Calculations on RbK₃As₂O₅ (Cm, no. 8) with DFT-r2SCAN yield a 4p-projected electron count per Rb site in the occupied bands of 6.0, an occupied Rb 4p band centre relative to the VBM of -10.17 eV, a 3p-projected electron count per K site in the occupied bands of 6.0, an occupied K 3p band centre relative to the VBM of -12.82 eV, a 4s-projected electron count per As site in the occupied bands of 1.2 and an occupied As 4s band centre relative to the VBM of -7.20 eV.
Calculations on BaP₃ (C2/m, no. 12) with DFT-r2SCAN yield a first-neighbor distance r(P–P) of 2.20 Å and a minimum barium–phosphorus bond distance d_min of 3.19 Å.
With DFT-r2SCAN, we obtain for Ca₂Ni₆BP (R3̄m, no. 166) a ρ × λ (worst axis) of 20.2 ×10⁻¹⁶ Ω m².
Calculations on FeAgAl₂ (P4/mmm, no. 123) with DFT-r2SCAN (remark: With all its spins parallel, the crystal lies 92 meV per spin above this order in r2SCAN, which is far less than in the model. So its spins don't follow the model, and none of these values can be relied on) yield an average on-site plus induced spin moment μs per Fe of 1.24 μ_B.
Calculations on Ti4C2ON (P2/m) with DFT-r2SCAN yield a reflectivity at 450 nm of 30 %, a reflectivity at 550 nm of 31 %, a reflectivity at 633 nm of 46 % and a reflectivity at 650 nm of 50 %.
Calculations on NbPt4Zn3 (P4/mmm) with DFT-r2SCAN yield a ρ × λ (worst axis) of 12.5 ×10⁻¹⁶ Ω m².
Calculations on Ba12PdAu5 (C2/m) with r2SCAN+rVV10 yield a magnetic moment per atom of 0.1 μ_B/atom.
With DFT-r2SCAN, we obtain for TaWMo₂ (Fm3̄m, no. 225) (remark: metallic, and in good metals electrons carry most of the heat) a Pugh ratio (K/G) of 2.27, a compressional wave velocity of 5.48 km s⁻¹, a transverse sound velocity of 2.89 km s⁻¹, an average sound velocity of 3.23 km s⁻¹, a θD of 380 K and a minimum lattice contribution to the thermal conductivity of 0.98 W/mK.
Calculations on Na3Mn2CrTe6 (C2/m) with r2SCAN+rVV10 yield an average atomic basin volume of sodium from Bader analysis of 10.1 Å³, an average atomic basin volume of manganese from Bader analysis of 13.2 Å³, an average atomic basin volume of chromium from Bader analysis of 12.2 Å³ and an average atomic basin volume of tellurium from Bader analysis of 41.3 Å³.
With DFT-r2SCAN, we obtain for MgHf2S4 (C2/m) a total DOS at the Fermi energy calculated with SOC of 0.36 per eV per atom and an atomisation energy per atom including spin-orbit effects of 5.31 eV/atom.
Calculations on C₂₁H₁₅BiO₆ (R3, no. 146) with r2SCAN+rVV10 yield an average atomic basin volume of hydrogen from Bader analysis of 6.4 Å³, an average atomic basin volume of carbon from Bader analysis of 10.0 Å³, an average atomic basin volume of bismuth from Bader analysis of 18.4 Å³ and an average atomic basin volume of oxygen from Bader analysis of 15.5 Å³.
Calculations on CsCr₅S₈ (C2/m, no. 12) with DFT-r2SCAN yield a mh* at 14° from [101̄] of 0.72 m0 and a b-axis hole effective mass of 4.3 m0.
Calculations on Ti₂Ni₉Ge (P4/mmm, no. 123) with DFT-r2SCAN yield a real part of the dielectric function at 633 nm of -8.3 and an ε2 at 633 nm of 34.
With r2SCAN+rVV10, we obtain for C₂₂H₃₈F₆MnN₈O₄P (P1̄, no. 2) a hole effective mass mh* at 3° from [100] of 16 m0.
With DFT-r2SCAN, we obtain for Ca₂Zn₃GaAl₄ (P4̄m2, no. 115) a Ca-3d N(EF) per eV per Ca atom of 0.32, a Zn-3d N(EF) per eV per Zn atom of 0.012, a Ga-4s N(EF) per eV per Ga atom of 0.041, a Ga-4p N(EF) per eV per Ga atom of 0.22 and an Al-3p N(EF) per eV per Al atom of 0.40.
Calculations on CsCu₂Cl₃ (Cmcm, no. 63) with r2SCAN+rVV10 yield an energy above hull (E_hull) of 32 meV atom⁻¹, a cohesive energy of 3.37 eV/atom and a ρ of 4.11 g cm⁻³.